The reaction O-[C10H23Si]* + MoCl5 → O-MoCl4* + [C10H23Si]Cl at a full inhibitor layer of (dimethylamino)dimethyl(octyl)silane (bound by SiMe2(nOct)(NMe2) + H* → SiC10H23* + C2H7N; 2.7 per nm²), less one molecule per cell, on a-Al2O3 with an OH site density of 7.2 sites/nm² (1.11 nm² cell, gas at 10 Pa) was studied in transition-state theory on HSE06-D3(BJ)//r2SCAN+rVV10 (remark: not checked against measurements; an unconfirmed saddle; energies may be too low, as the slab itself rearranged; one patch of a glass that a learned potential made; the separated products may be too high; the slab has a lower form; with estimated vibrations), where its log10 of the net rate per site in s⁻¹ at 250 °C, for this reaction in the absence of competing ones equals -2.8, its log10 of the net rate per site in s⁻¹ at 400 °C, for this reaction in the absence of competing ones equals -2.5 and its log10 of the net rate per site in s⁻¹ at 550 °C, for this reaction in the absence of competing ones equals -2.3.